1. amorphous In-Ga-O with In:Ga = 1:2, Ga atom (neighbours O at 1.82, 1.83, 1.84 and 1.97 Å; nearest metal Ga at 3.07 Å; 2.31 Å from the defect) at interstitial H (charge +1; as a hydroxyl; nearest metals Ga at 2.3 Å, In at 2.6 Å, In at 2.6 Å, Ga at 2.7 Å and Ga at 2.7 Å): LAK ΔSCF on r2SCAN geometries (remark: not checked against measurements; a learned potential made the glass; without the cell's charged background, about 0.2 eV higher per unit of positive charge) Ga 2p chemical shift in binding energy, referenced to the average of all Ga sites in the defect-free film 0.17 eV
2. F-substituted m-WO3(001), initially bare, with 1.8 O per nm² removed and 2 F added for each, reaction O(surface) + F2(g) → 2 F(surface) + 1/2 O2(g), surface unit cell of 1.08 nm²: rev-vdW-DF2//r2SCAN+rVV10 (remark: not checked against measurements) mean ΔE_rxn from zero up to this coverage -3.70 eV
3. monoclinic Ga2O3, pair made of Ca at the Ga position and Cl at the O position (Ca_Ga–Cl_O), charge +2, spin 1, on the Ga site with 4 O at a mean 1.84 Å and the O site with 3 Ga at a mean 1.91 Å, about C1 symmetry, nucleus: Ga with 6 O at 1.88 to 2.07 Å, 3.89 Å from the atom with the most spin: r2SCAN on HSE06 geometries (remark: the isotropic part lacks core polarization; in a test radical the isotropic part was over 25% off the all-electron value) A_iso(⁶⁹Ga) -43.4 MHz, dipolar hyperfine coupling T(⁶⁹Ga) (A∥ = A_iso + 2T) -0.77 MHz
4. aqueous oxidation of the Si-Si bond of Si(OH)-Si at a corner of a ten-atom cage cut from silicon and capped with H, as on a (111) face (a cluster model of silicon) by H2O2 with F⁻, nonconcerted oxidation, 3 additional explicit H₂O, 1 M preformed etchant complex: r2SCAN-D4/SMD//B3LYP-D4 (remark: this method missed its lab check) ΔG‡ at 25 °C (maximum rise in G from the reactants or any prior minimum) 51.1 kJ/mol, log₁₀(k_TST/s⁻¹) per bond (25 °C, [preassociated etchant] = 1 M) 3.8
5. Al3Ir [No. 194], cleavage on the (01-12) plane, structure type Na3As, layer spacing d = 0.89 Å at the cleavage plane, two Ir–Al-terminated surfaces: r²SCAN maximum atomic moment m_max at a rigid cleavage opening of 1.9 Å 0.04 Bohr magnetons, maximum atomic moment m_max at a rigid cleavage opening of 2.6 Å 0.05 Bohr magnetons, maximum atomic moment m_max at a rigid cleavage opening of 3.6 Å 0.06 Bohr magnetons, maximum local magnetic moment at large rigid separation 0.07 Bohr magnetons
6. GaP, pair made of N at the P position and Si at the Ga position (N_P–Si_Ga), charge 0, spin 1/2, about Cs symmetry, nucleus: Ga with 4 P at 2.35 to 2.42 Å, 4.08 Å from the atom with the most spin: PBEsol on HSE06 geometries (remark: probably depends on the cell's size) atomic spin population (Voronoi partitioning) 0.012 electrons
7. RuO2 [No. 136], He_i migration, least favorable direction for diffusion, contained in the (001) plane: r2SCAN + harmonic transition-state theory (remark: not checked against measurements; run without spin, though r2SCAN would give the crystal moments; rough, as the barrier is comparable to kT) log10 diffusivity (m²/s, T = 100 °C) -27.7, log10 diffusivity (m²/s, T = 400 °C) -18.3, log10 diffusivity (m²/s, T = 800 °C) -14.0, effective activation energy of diffusivity, −kB d(ln D)/d(1/T), at 400 °C 1.55 eV, log10 of the diffusion pre-exponential factor D0 (m²/s) at 400 °C -6.7
8. Ge(100)-(2×1), with one H on each dimer atom, etch step (*Ge)2(*GeH)Ge(CH3) + HCl(g) → (*Ge)2GeCl(CH3) + *GeH2 (HCl breaking the Ge-Ge dimer bond), 1.28 nm² cell: HSE06-D3(BJ)//r2SCAN+rVV10 (remark: its k-points omit Γ, so the gap may be too wide) calculated HOMO–LUMO gap of the thin slab before the step, including surface states 1.74 eV, slab HOMO energy vs. vacuum before the reaction step -4.97 eV, slab conduction band minimum (CBM) including surface states, relative to vacuum, before reaction -3.22 eV, calculated energy gap Eg of the thin slab with its surface states at the transition state 1.73 eV, calculated HOMO–LUMO gap of the thin slab with the reaction products adsorbed, including surface states 1.86 eV
9. N diffusion along the coincidence interface of Mo(110) with N-terminated WC-type TaN(0001), surface cell ratio 15:14, misorientation 0.4°, ε1 = 1.4% and ε2 = -0.7% in TaN: r²SCAN (remark: this method missed its lab check; an idealized interface) segregation energy, E_seg, with respect to the most stable bulk site in Mo (negative for attraction) -2.16 eV
10. a Si vacancy near the interface of SiO2 on relaxed Si0.25Ge0.75(001), 0.2 Å into the amorphous SiO2 from interface 1, at a site bonded to 2 O + 2 Si: HISS (remark: one site in one model; a metastable level in HSE06; the defect moves or rebonds away from this site; includes a wider rearrangement of the stack; the same calculation in HSE06 missed its lab check) 0/-1 CTL relative to the Si0.25Ge0.75 VBM 0.94 eV
11. W on Ga's site with added H near the interface of amorphous HfO2 on amorphous InGaZnO4, 1.4 Å into the amorphous InGaZnO4 from interface 1: TASK (remark: one site in one model; one charge is only metastable; the glass itself may hold the carrier; not checked against measurements) +1/0 CTL referenced to the VBM of amorphous InGaZnO4 3.07 eV
12. amorphous In-Ga-O with In:Ga = 2:1, In atom (bonded to 5 O; 3.71 Å from the defect) at an O vacancy (charge +2; the missing O was bonded to 1 In and 2 Ga; nearest metals Ga at 2.1 Å, Ga at 2.2 Å, In at 2.3 Å, Ga at 3.2 Å and In at 3.5 Å): r²SCAN (remark: such values missed their lab check, which had only other elements; a learned potential made the glass) ¹¹⁵In NQCC (C_Q) -181 MHz, EFG tensor asymmetry 0.77
13. amorphous In-Ga oxide (In:Ga = 3:1), O atom (bonded to 3 In and 1 Ga; 3.12 Å from the defect) at an O vacancy holding two H (charge +2; as one H on metal and a hydroxyl; the missing O was bonded to 2 In and 2 Ga; nearest metals Ga at 1.8 Å, In at 2.4 Å, Ga at 2.4 Å, In at 2.4 Å and Ga at 3.4 Å): LAK on r2SCAN geometries (remark: such values missed their lab check; a learned potential made the glass) ¹⁷O quadrupolar coupling constant C_Q 2.60 MHz
14. the aqueous cleavage of the Si-O bond of Si(OH)2-O in the ring Si(OH)2O(SiH2O) (a cluster model of strained SiO2) by two HF, 3 further explicit waters, etchant at 1 mol/L, its parts already together, associative path: PBE0-D3(BJ)/SMD//B3LYP-D4 (remark: this method missed its lab check) ΔG‡ at 25 °C (maximum rise in G from the reactants or any prior minimum) 35.2 kJ/mol, log₁₀(k_TST/s⁻¹) per bond (25 °C, [preassociated etchant] = 1 M) 6.6
15. reaction IrF6* → IrF5* + F* on Si-terminated IrSi(011) (axes b < a < c) precovered with 7.6 CH3 per nm², 1.57 nm² surface supercell: r2SCAN+rVV10//rev-vdW-DF2 (remark: the same calculation in rev-vdW-DF2 missed its lab check on clean surfaces' barriers; the layer rearranges into a higher form than its reference, and a lower one may exist; any barrier to entering the layer is left out) saddle-point energy with respect to the gaseous reactant -3.32 eV
16. InP, pair made of Be at the In position and a P-on-In antisite defect (Be_In–P_In), defect charge -1, Cs point symmetry: r²SCAN (remark: further local modes may be missing; the cell may be too small) average Be–P bond length (4 bonds of the defect Be, 64-site supercell, single k-point) 2.244 Å, average P–P bond length over 3 bonds to the defect P in a 64-site supercell with one k-point 2.332 Å, net spin magnetic moment 0 Bohr magnetons